Computed values

| Crystal | Space group | Case | Theory | Remark | Result |
|---|---|---|---|---|---|
| second transition state in the aqueous oxidation of the Ge-H bond of GeH(GeH3)(OH)-H (a cluster model of germanium) by H2O2 | - | 3 further explicit waters, etchant at 1 mol/L, multistep oxidation; at this point: H-O forms, Ge-H breaks and O-O breaks | B3LYP-D4/C-PCM | - | Ge–H(leaving group) distance 1.609 Å; modulus of the imaginary frequency ω_i 706 1/cm |
| amorphous In-Ga-Zn-O (In:Ga:Zn = 2:3:1) | - | O atom (neighbours Ga at 1.85 Å (which has 4 O), In at 2.09 Å (5 O), In at 2.21 Å (5 O); 2.16 Å from the defect) at an O vacancy (charge +1; the missing O was bonded to 1 In and 2 Ga; nearest metals Ga at 1.8 Å, In at 2.0 Å, Ga at 2.2 Å, Zn at 3.0 Å and In at 3.2 Å) | LAK on r²SCAN geometries | not checked against measurements; a learned potential made the glass; this form is never the stable one in HSE06 | ¹⁷O a_iso -54.5 MHz; ¹⁷O hyperfine coupling A_xx (smallest-magnitude principal value) -42.7 MHz; intermediate-magnitude principal value of the ¹⁷O hyperfine tensor -43.0 MHz; ¹⁷O hyperfine coupling A_zz (largest-magnitude principal value) -77.7 MHz |
| the reactant complex of the gas-phase ligand exchange AlH2(C2H5) + BH3 → AlH3 + BH2CH2CH3 | - | singlet | ωB97X-D3(BJ) | - | Al–C distance (bond broken in the reaction) 1.94 Å; Al-C Mayer bond order (bond broken by the reaction) 1.08; B–H distance (bond broken in the reaction) 1.28 Å; B-H Mayer bond order (bond broken by the reaction) 0.53; Al–H distance (bond formed in the reaction) 1.76 Å; Mayer bond order of the Al–H bond formed in the reaction 0.42 |
| the reaction MoCp(CO)2(NO)* → Mo(CO)2(NO)* + (Cp)* on Mo(110) precovered with 11.4 O per nm² | - | 1.75 nm² cell | harmonic transition-state theory on optB88-vdW//rev-vdW-DF2 | the same calculation in rev-vdW-DF2 missed its lab check on clean surfaces' barriers; the layer has a lower arrangement that the search missed; the layer rearranges into a higher form than its reference, and a lower one may exist; may be too fast, as any rise to the separated fragments isn't counted | log10 of the reactive sticking coefficient at 300 °C, neglecting site blocking by the layer -9.6 |
| amorphous SiO2 surface with an OH density of 4.1 nm⁻² | - | etch step (*O)3Si(OH) + HF(g) + H2O(g) → (*O)2SiF(OH) + *OH + H2O(g) (HF breaking the Si-O back bond, with H2O as the proton's relay), starting geometry around one Si atom: Si-O bonds of 1.60, 1.63, 1.64 and 1.64 Å, in a cell of 1.45 nm² | transition-state theory on rev-vdW-DF2//r²SCAN+rVV10 | r2SCAN+rVV10 missed its lab check on barriers; a higher saddle may lie on the way; one patch of a glass that a learned potential made; one site of one small amorphous model; the products lie above the transition state; the surface is metastable, as it has a lower form | log10 of the unimolecular rate constant in s⁻¹ at 25 °C, adsorbed state to transition state -5.8; log10 of the unimolecular rate constant in s⁻¹ at 250 °C, adsorbed state to transition state 2.1; log10 of the unimolecular rate constant in s⁻¹ at 600 °C, adsorbed state to transition state 6.3 |
| a free-standing (101) film of 8 cation layers cut from polar orthorhombic (Pca21) Hf0.5Zr0.5O2 | - | polar axis c, Hf and Zr in alternate planes, with 1 × (O replaced by NH) on each face per 37 Å² cell | r²SCAN+rVV10 | not checked against measurements; it may have no barrier to the lower form; sensitive to the arrangement of H; only metastable | E_vac at the face with positive polarisation charge referenced to E_vac at the face with negative polarisation charge -1.60 eV |
| amorphous InZnO_x (In/Zn = 5/1) | - | In atom (bonded to 5 O; to 6 O without the defect; 3.52 Å from the defect) at an O vacancy holding one H (charge -1; as H on metal; the missing O was bonded to 3 In; nearest metals In at 1.9 Å, In at 2.0 Å, In at 3.4 Å, In at 3.5 Å and Zn at 3.5 Å) | DFT-r2SCAN | not checked against measurements; a learned potential made the glass; it may ionize in a larger cell; metals trap two of the electrons, and in HSE06 such forms are almost never as stable as charge +1; without the cell's charged background, about 0.2 eV higher per unit of positive charge; with the core hole its sign may differ | In 1s BE shift (initial state only) vs. mean In BE of the defect-free film 0.00 eV; initial-state chemical shift of the In 1s XPS binding energy from the same atom's defect-free value -0.04 eV |
| InGaZnO4 (indium gallium zinc oxide) | - | knocked-on oxygen atom, layered, Ga/Zn ordering, b < a < c, PKA with 2 Ga and 2 Zn nearest neighbours, 182 atoms at 0 K, fired in the [0.73 1 0.09] direction, 38° from the closest bond, track passing 0.5 Å from the O atom 3.2 Å ahead | r²SCAN molecular dynamics | this method missed its lab check in oxides; may be off, as a trajectory didn't conserve energy well; may depend on the k-points and the cell's size | minimum recoil energy to leave any persistent lattice defect 15.0 eV; threshold displacement energy for Frenkel pair formation (not necessarily involving the struck atom) 15.0 eV |
| fluorinated m-HfO2(001) with 7.6 bridging F/nm² | - | F atom (bonded to N; one of 3 alike) of intact adsorbed NF3, θ = 0.95 nm⁻² | PBEsol ΔSCF on r²SCAN+rVV10 geometries | not checked against measurements; one of several forms of this termination; the surface is metastable, as it has a lower form; at best metastable, as a reacted form is lower; less sure, as electrons probably drifted into a level that the hole pulls down | F 1s binding energy shift relative to F bonded to N in gas-phase NF3 -0.62 eV |
| amorphous In-Ga-Zn-O (In:Ga:Zn = 10:1:1) | - | In atom (bonded to 6 O at 2.13 to 2.42 Å), defect-free quenched configuration #6 | HSE06 on r²SCAN geometries | such values missed their lab check, which had only other elements; a learned potential made the glass | ¹¹⁵In nuclear quadrupole coupling constant (C_Q) -189 MHz |
| a free-standing (101) film of 6 cation layers cut from tetragonal (P42/nmc) HfO2 | - | indexed on a 3.6 × 3.6 × 5.2 Å cell, bare, doped with 1 Y for Hf and 1 interstitial H per 45 Å² cell, dopants in the middle layers | r²SCAN+rVV10 | not checked against measurements; the doped film is only metastable | dopant-induced mean bond-vector change of cation layer 1 (counted from each surface and averaged over both faces) 0.10 Å; dopant-induced mean bond-vector change of cation layer 2 (counted from each surface and averaged over both faces) 0.12 Å; dopant-induced mean bond-vector change of cation layer 3 (counted from each surface and averaged over both faces) 0.28 Å |
| reaction Ni(EtCp)2* → Ni(EtCp)* + (EtCp)* on Ni/Si-terminated NiSi(010) (axes b < a < c) | - | - | rev-vdW-DF2 | this method missed its lab check; DFT didn't follow the whole path | barrier height from the adsorbed reactant to the transition state 1.26 eV; energy of the activated complex relative to the reactant in the gas phase -1.13 eV |
| Si (elemental silicon) | - | In on a lattice site adjacent to S on a lattice site (In_Si–S_Si), spin magnetic moments of 0 and 1 μB in charge states +1 and 0, respectively | DFT-r2SCAN | such values missed their lab check | E_rel (q = +1, from the q = 0 geometry) 0.04 eV; Huang-Rhys parameter for charge state +1, from the relaxed geometry of charge state 0 2.4; effective harmonic phonon energy of the q = +1 potential energy curve in the +1/0 configuration coordinate diagram 18 meV; E_rel (q = 0, from the q = +1 geometry) 0.04 eV; Huang-Rhys parameter for charge state 0, from the relaxed geometry of charge state +1 2.2; effective harmonic phonon energy of the q = 0 potential energy curve in the +1/0 configuration coordinate diagram 17 meV |
| amorphous InZnO_x (In/Zn = 2/1) | - | O atom (bonded to 2 In and 2 Zn; 3.59 Å from the defect) at an O vacancy (charge +2; the missing O was bonded to 2 In and 1 Zn; nearest metals In at 2.1 Å, Zn at 2.4 Å, In at 3.0 Å, Zn at 3.0 Å and In at 3.2 Å) | HSE06 on r²SCAN geometries | such values missed their lab check; a learned potential made the glass; includes a lasting rearrangement of the glass | ¹⁷O quadrupolar coupling constant C_Q 2.38 MHz |
| amorphous InGaO_x (In/Ga = 1/1) | - | Ga atom (bonded to 6 O at 1.86 to 2.21 Å), defect-free quenched configuration #6 | HSE06 on r²SCAN geometries | such values missed their lab check; a learned potential made the glass | ⁷¹Ga quadrupole coupling constant (C_Q) -22.9 MHz |
| saddle-point configuration for an inward O hop at the (Co,Si)-terminated CoSi2(110) surface | - | Γ_O = 4.9 nm⁻² (4 atoms per cell), only the most weakly bound adatom displaced, between the most stable site 0–2.15 Å deep and the most stable site 2.15–4.3 Å deep | rev-vdW-DF2 | - | maximum displacement of a substrate atom due to all O atoms in the supercell 0.74 Å; host-lattice strain energy per cell due to all O atoms 2.46 eV |
| CH3CH2OH* → CH3CH2O* + H* on EtCp-precovered Rh(111) (1.9 EtCp/nm²) | - | 1.57 nm² of surface per periodic cell | rev-vdW-DF2 | not checked against measurements | ΔE of reaction with adsorbates at infinite separation -0.17 eV |
| Co (cobalt metal) | P63/mmc | triangular cluster of 15 Co adatoms on the (0001) surface, 6×6 cell, unreconstructed, 1 ML high in bulk stacking, all edges A steps (square microfacets) | DFT-PBEsol | - | work function 4.5 eV |
| C on N's site with added H near the interface of Al2O3 on GaN(0001) | - | 6.1 Å from the Al2O3/N-face GaN(000-1) interface (interface 2), on the GaN side | DFT-r2SCAN | one site in one model; not checked against measurements | passivation reaction energy relative to H2 molecules, with the Fermi level at GaN midgap (negative if exothermic) -0.11 eV |
| clean MgO(100) surface | - | ordered monolayer of the thiol C18H38S (R-SH → RS* + H*, R = octadecyl, H* on a surface anion), 2-molecule cell, 3.25 molecules/nm² | rev-vdW-DF2 | this kind of calculation missed its lab check; such tilts were far too large; protons moved, so the layer isn't quite the equation's product | average cant angle of the tails, measured from the surface normal 56.5 deg |
| elementary step Ru(acac)2(CO)2(ads) → Ru(CH3C(O)CHC(CH2)O)(acac)(CO)2(ads) + H(ads) on CH3-precovered Ru(10-15) (4.1 CH3/nm²) | - | 1.69 nm² cell, acac: acetylacetonate | harmonic transition-state theory on rev-vdW-DF2 | this method missed its lab check on clean surfaces' barriers; any barrier to entering the layer is left out; may be too fast, as any rise to the separated fragments isn't counted | log10 of the reactive sticking coefficient at 300 °C, neglecting site blocking by the layer 0.0 |
| entrance-channel complex of the gas-phase RuH2(PF3)3 + CH3CH2I → RuH2(C2H5)I(PF3)3 oxidative addition | - | spin multiplicity 1 | ωB97M-V//ωB97X-D3(BJ) | not checked against measurements | enthalpy relative to the separated reactants at 298 K -114.2 kJ/mol |
| gaseous Mo(CO)5(PMe3)⁻ | - | doublet, in loosely held pieces, anion of: pentacarbonyl(trimethylphosphine)molybdenum | ωB97X-D3(BJ) | - | shortest d(Mo–C) 1.939 Å; d(Mo–P) 4.853 Å |
| gaseous Sn(NHMe)(NEtMe) | - | name: (ethylmethylamido)(methylamido)tin | G0W0@ωB97X-D3(BJ)//ωB97X-D3(BJ) | not checked against measurements | binding energy of occupied level 14, counted from the highest, with levels of like energy grouped 19.3 eV; binding energy of occupied level 15, counted from the highest, with levels of like energy grouped 21.2 eV; binding energy of occupied level 16, counted from the highest, with levels of like energy grouped 21.5 eV; binding energy of occupied level 17, counted from the highest, with levels of like energy grouped 23.7 eV; binding energy of occupied level 18, counted from the highest, with levels of like energy grouped 26.4 eV; binding energy of occupied level 19, counted from the highest, with levels of like energy grouped 27.1 eV |
| regular O site near the Si4O5N2/Si(001) interface | - | 0.6 Å into the Si from interface 2, total charge +1, reaction: H in a bond of the channel → H on the interface's O | DFT-HSE06 | one path at one site in one model; an end point may not be fully relaxed; the path dips below its end; the reactants have a lower arrangement; not checked against measurements | energy of reaction (final minus initial state) 0.07 eV |
| O vacancy capturing one H in amorphous In-Sb-O (In:Sb = 5:1) | - | mean value over the sites | DFT-HSE06 | a learned potential made the glass; not checked against measurements; the RPA puts such levels lower in energy; some of its traps are shallow in r2SCAN, and may ionise in a larger cell | (+/−) thermodynamic transition level below the conduction band edge -0.81 eV; thermodynamic transition level ε(+1/-1) measured downwards from the CBM, after any downhill hop in each charge state -1.15 eV |
| hydroxylated anatase TiO2(001) at a terminal OH coverage of 4.7 nm⁻² | - | C atom (in C8H25N4Ti; bonded to 3 H and N; one of 8 alike) of reacted Ti(NMe2)4 (turned into C8H25N4Ti (with H from the slab, on O)), θ = 0.78 nm⁻² | r²SCAN+rVV10 | the real surface's full reconstruction is left out; other products may be lower | d_min(C–H) 1.09 Å; largest bonded C–H distance 1.10 Å; bond length d(C-N) 1.44 Å; vertical distance above the highest heavy atom of the adsorbate-free surface 1.8 Å |
| reaction Si2H6* + Cl* → SiH3SiH2* + HCl* on Ru/Si-terminated CsCl-type RuSi(110) precovered with 7.2 Cl per nm² | - | 0.97 nm² of surface per periodic cell | rev-vdW-DF2 | not checked against measurements; the surface itself rearranges; the layer rearranges into a higher form than its reference, and a lower one may exist; an adsorbed state may be short-lived; an adsorbate has partly split | ΔE of reaction with adsorbates at infinite separation 0.48 eV |
| amorphous Ga-Zn oxide (Ga:Zn = 2:1) | - | O atom (bonded to 1 Ga and 2 Zn; 3.74 Å from the defect) at an O vacancy (charge 0; the missing O was bonded to 2 Ga and 1 Zn; nearest metals Ga at 1.5 Å, Ga at 1.6 Å, Zn at 1.6 Å, Zn at 3.7 Å and Ga at 3.8 Å) | DFT-r2SCAN | not checked against measurements; a learned potential made the glass; with the core hole its sign may differ | O 1s BE shift (initial state only) vs. mean O BE of the defect-free film -0.22 eV; initial-state chemical shift of the O 1s XPS binding energy from the same atom's defect-free value 0.02 eV |
| clean In0.5Ga0.5As(110) surface | - | etch step *Ga + *AsH2 + HCl(g) → *Ga-Cl + AsH3(g) (HCl turning AsH2 into AsH3, with its Cl going to Ga; once the site has reacted with 2 HCl), computational cell spanning 1.46 nm² in the surface plane | r²SCAN+rVV10 | the alloy is an ordered stand-in | change in surface-normal dipole per cell at the TS vs. the pre-reaction surface (outward positive) -0.13 e Å; outward dipole difference per cell, μ_final − μ_initial, between the surfaces after and before the step, with any gaseous product desorbed -0.21 e Å |
| wet-etch cleavage of the Hf–O bond of Hf(OH)3–OY(OH)2(H2O) (doped/mixed HfO2 cluster model) by H2O2(aq), O–O preserved | - | 3 added explicit waters, c(etchant) = 1 mol/L, via initial addition of the new group to the metal | ωB97M-V/SMD//B3LYP-D4 | this method missed its lab check; includes the metal's uptake of water; the metal may hold too few waters; forms with a further bridge, which can be much lower, were left out | product complex (PC) electronic energy relative to infinitely separated reactants -151.1 kJ/mol |
| added Fe atom in a-HfO2 | - | averaged over the lowest-energy site in each cell | DFT-r2SCAN | not checked against measurements; a learned potential made the glass; charge or spin leaves the guest in some cells | (+/0) thermodynamic transition level above the valence band edge 3.48 eV; (0/−) thermodynamic transition level above the valence band edge 3.86 eV |